Computed values

- AlN(10$\bar{1}$0) with one OH on each surface Al atom and one H on each surface N atom, surface O atom (bonded to H and Al, and to Si of the adsorbate; donating an H bond to O; level with the adsorbate-free surface's top heavy atom; one of 2 alike) beside intact adsorbed SiCl4, adsorbed at a surface density of 1.08 × 10¹⁴ per cm²: HSE06 ΔSCF on r2SCAN+rVV10 geometries (remark: its lab check passed, but had no case like this; the surface is metastable, as it has a lower form; at best metastable, as a reacted form is lower) binding energy E$_b$ of the oxygen 1s level with respect to the vacuum level of the surface without adsorbates (calibrated to one measured line) 537.62 eV
- TaN(001)/a-Al$_2$O$_3$/TaN(001) stack with 4.8 extra O atoms per nm², O atom (bonded to 3 Al at 1.79 to 1.97 Å; 2.6 Å from the defect's centre; 3.8 Å into the amorphous Al2O3 from the electrode's outer plane) at F on O's site (2.1 Å into the amorphous Al2O3 from the electrode's outer plane) in a stack: r2SCAN ΔSCF (remark: atoms' shifts narrowly missed their lab check; one small model of the interface; the stack has a lower, rebuilt form; the oxide's binding energies are probably too high) O 1s core-electron binding energy (CEBE) from the Fermi level, with one-line calibration to experiment 531.98 eV
- bare Al(111) surface, O atom (in C3NiO3; bonded to C; one of 3 alike) of the adsorbed product of the step Ni(CO)4 → Ni(CO)3* + CO*, adsorbed at a surface density of 0.91 × 10¹⁴ per cm²: PBEsol ΔSCF on r2SCAN+rVV10 geometries (remark: its lab check passed, but had no case like this; the product may have lower forms) E$_B$(O 1s) (E$_F$ = 0, calibrated to one experimental line) 532.96 eV
- SiO$_2$(101) (α-cristobalite, OSiMe3: 2.4 nm⁻², OH: 2.4 nm⁻²), O atom (in a molecule with no bond to the surface; bonded to C and Si; one of 3 alike) of intact adsorbed Si(nPr)(OMe)3, adsorbed at a surface density of 0.61 × 10¹⁴ per cm²: PBEsol ΔSCF on r2SCAN+rVV10 geometries (remark: its lab check passed, but had no case like this; one of several forms of this termination) binding energy E$_b$ of the oxygen 1s level with respect to the vacuum level of the surface without adsorbates (calibrated to one measured line) 537.43 eV, ΔBE(O 1s) vs. the substrate peak 0.20 eV
- clean amorphous Al$_2$O$_3$ surface, O atom (in C2H5O; bonded to C, and to Al of the surface; accepting an H bond from O) of reacted EtOH (split into C2H5O (on Al) and H (on O)), adsorbed at a surface density of 0.90 × 10¹⁴ per cm²: PBEsol ΔSCF on r2SCAN+rVV10 geometries (remark: one small patch, and a learned potential made the glass; other products may be lower) binding energy E$_b$ of the oxygen 1s level with respect to the vacuum level of the surface without adsorbates (calibrated to one measured line) 537.18 eV, ΔBE(O 1s) vs. the substrate peak 0.29 eV
- La$_2$O$_3$(0001) (hexagonal, hydroxylated, 10.0 OH/nm²), O atom (in C6H19N3OTa; bonded to H and Ta, and to 2 La of the surface; donating an H bond to O) of the adsorbed product of the step O-Ta(NMe2)4* + H2O → O-Ta(NMe2)3(OH)* + HNMe2 (earlier: Ta(NMe2)5 binds at O-H and loses NMe2 as HNMe2), adsorbed at a surface density of 0.83 × 10¹⁴ per cm²: PBEsol ΔSCF on r2SCAN+rVV10 geometries (remark: its lab check passed, but had no case like this; one of several forms of this termination; the surface is metastable, as it has a lower form; the product may have lower forms; a little less sure, as it converged slowly) binding energy E$_b$ of the oxygen 1s level with respect to the vacuum level of the surface without adsorbates (calibrated to one measured line) 534.67 eV
- (001)-oriented anatase TiO$_2$ after surface hydroxylation (4.7 × 10¹⁴ terminal OH groups/cm²), surface O atom (bonded to Ti; accepting an H bond from N, accepting an H bond from O; 0.3 Å below the adsorbate-free surface's top heavy atom) beside reacted Zr(NMe2)4 (turned into C8H26N4Zr (with H2 from the slab, on O)), adsorbed at a surface density of 0.78 × 10¹⁴ per cm²: PBEsol ΔSCF on r2SCAN+rVV10 geometries (remark: its lab check passed, but had no case like this; the real surface's full reconstruction is left out; other products may be lower) binding energy E$_b$ of the oxygen 1s level with respect to the vacuum level of the surface without adsorbates (calibrated to one measured line) 535.14 eV, ΔBE(O 1s) vs. the substrate peak -0.55 eV
- bare GaN(10-10), O atom (bonded to 3 Ga of the surface) of reacted W(CO)6 (split into C6O5W (on Ga and N) and O (on Ga)), coverage 1.01 per nm²: r2SCAN ΔSCF on r2SCAN+rVV10 geometries (remark: its lab check passed, but had no case like this; other products may be lower) binding energy E$_b$ of the oxygen 1s level with respect to the vacuum level of the surface without adsorbates (calibrated to one measured line) 535.87 eV